DFT results

Formula, Case, Functional, Remark, Highest optical phonon frequency at Γ [cm^-1]
β′-ZnAu, under uniaxial strain of +0.5% in the [111] direction, DFT-PBE, without LO-TO splitting, 158